DFT results

We ran r2SCAN+rVV10 on a lone Zr adatom at a square-microfaceted A step on Ni(111) (remark: this method missed its lab check on barriers) and found that its hopping barrier on the upper terrace is 0.067 eV, its hopping barrier along the step's foot is 0.150 eV, its barrier for descending the step by a hop, from its upper edge is 0.837 eV, its Ehrlich-Schwoebel barrier by a hop (descent saddle less terrace saddle) is 1.131 eV, its barrier for descending the step by exchange, from its upper edge is 0.251 eV and its Ehrlich-Schwoebel barrier by exchange (descent saddle less terrace saddle) is 0.545 eV.
We ran r2SCAN+rVV10 on an adsorbed Rh monomer at a type-B step (triangular microfacet) on Ir(111) (remark: this method missed its lab check on barriers; the program warned about an electronic state) and found that its hopping barrier on the upper terrace is 0.238 eV, its hopping barrier along the step's foot is 0.735 eV, its barrier for descending the step by a hop, from its upper edge is 0.486 eV and its barrier for descending the step by exchange, from its upper edge is 0.796 eV.
We ran r2SCAN+rVV10 on an isolated Ru adatom at the A step of stepped Ru(0001), the step having a square microfacet and Si in every third edge site (remark: this method missed its lab check on barriers; functionals disagree on its spin; the slab's magnetism may be an artefact; the added element's arrangement is assumed) and found that its hopping barrier on the upper terrace is 0.523 eV, its hopping barrier along the step's foot is 1.165 eV, its barrier for descending the step by a hop, from its upper edge is 0.769 eV, its Ehrlich-Schwoebel barrier by a hop (descent saddle less terrace saddle) is 0.351 eV, its barrier for descending the step by exchange, from its upper edge is 0.331 eV and its Ehrlich-Schwoebel barrier by exchange (descent saddle less terrace saddle) is -0.088 eV.
We ran PBEsol on a single Bi adatom at a densely packed step edge of W(110) (remark: the same calculation in r2SCAN+rVV10 missed its lab check on barriers) and found that its hopping barrier on the upper terrace is 0.585 eV, its hopping barrier along the step's foot is 0.428 eV, its barrier for descending the step by a hop, from its upper edge is 0.763 eV and its Ehrlich-Schwoebel barrier by a hop (descent saddle less terrace saddle) is 0.447 eV.
When a single Nb adatom at an A step (with a square microfacet) of Pt(111) is calculated with r2SCAN+rVV10 (remark: this method missed its lab check on barriers; the adatom is metastable, as it's lower once it enters or rearranges the surface; the slab's magnetism may be an artefact), the hopping barrier on the upper terrace is 0.116 eV, the Ehrlich-Schwoebel barrier by a hop (descent saddle less terrace saddle) is 0.935 eV and the Ehrlich-Schwoebel barrier by exchange (descent saddle less terrace saddle) is -0.227 eV.
We ran PBEsol on a lone Ti adatom at a square-microfaceted A step on Ag(111) (remark: the same calculation in r2SCAN+rVV10 missed its lab check on barriers; the adatom is metastable, as it's lower once it enters or rearranges the surface) and found that its hopping barrier on the upper terrace is 0.009 eV, its hopping barrier along the step's foot is 0.339 eV, its barrier for descending the step by a hop, from its upper edge is 0.774 eV, its Ehrlich-Schwoebel barrier by a hop (descent saddle less terrace saddle) is 0.765 eV, its barrier for descending the step by exchange, from its upper edge is 0.187 eV and its Ehrlich-Schwoebel barrier by exchange (descent saddle less terrace saddle) is 0.178 eV.
When a single Zn adatom at a close-packed step of Au(100) is calculated with RPBE (remark: the same calculation in r2SCAN+rVV10 missed its lab check on barriers), the hopping barrier on the upper terrace is 0.490 eV, the hopping barrier along the step's foot is 0.404 eV, the barrier for descending the step by a hop, from its upper edge is 0.529 eV, the Ehrlich-Schwoebel barrier by a hop (descent saddle less terrace saddle) is 0.057 eV, the barrier for descending the step by exchange, from its upper edge is 0.352 eV and the Ehrlich-Schwoebel barrier by exchange (descent saddle less terrace saddle) is -0.120 eV.
We ran RPBE on an adsorbed Co monomer at a type-B step (triangular microfacet) on Os(0001) (remark: the same calculation in r2SCAN+rVV10 missed its lab check on barriers) and found that its hopping barrier on the upper terrace is 0.306 eV and its hopping barrier along the step's foot is 0.483 eV.
When a single Mg adatom at an A step (with a square microfacet) of Ti(0001) is calculated with PBEsol (remark: the same calculation in r2SCAN+rVV10 missed its lab check on barriers), the hopping barrier on the upper terrace is 0.032 eV, the hopping barrier along the step's foot is 0.158 eV, the barrier for descending the step by a hop, from its upper edge is 0.801 eV, the Ehrlich-Schwoebel barrier by a hop (descent saddle less terrace saddle) is 0.770 eV, the barrier for descending the step by exchange, from its upper edge is 0.964 eV and the Ehrlich-Schwoebel barrier by exchange (descent saddle less terrace saddle) is 0.932 eV.
We ran r2SCAN+rVV10 on a single Ta adatom at a B step (with a triangular microfacet) of Mg(0001) (remark: this method missed its lab check on barriers) and found that its hopping barrier on the upper terrace is 0.060 eV.
We ran RPBE on an adsorbed Ag monomer at a type-B step (triangular microfacet) on Re(0001) (remark: the same calculation in r2SCAN+rVV10 missed its lab check on barriers) and found that its hopping barrier on the upper terrace is 0.071 eV, its hopping barrier along the step's foot is 0.327 eV, its barrier for descending the step by a hop, from its upper edge is 0.239 eV and its Ehrlich-Schwoebel barrier by a hop (descent saddle less terrace saddle) is 0.196 eV.
When a single Hf adatom at a close-packed step of fcc Co(100) is calculated with RPBE (remark: the same calculation in r2SCAN+rVV10 missed its lab check on barriers; the adatom is metastable, as it's lower once it enters or rearranges the surface), the hopping barrier on the upper terrace is 0.467 eV, the hopping barrier along the step's foot is 0.202 eV, the barrier for descending the step by a hop, from its upper edge is 1.149 eV, the Ehrlich-Schwoebel barrier by a hop (descent saddle less terrace saddle) is 0.808 eV, the barrier for descending the step by exchange, from its upper edge is 0.515 eV and the Ehrlich-Schwoebel barrier by exchange (descent saddle less terrace saddle) is 0.173 eV.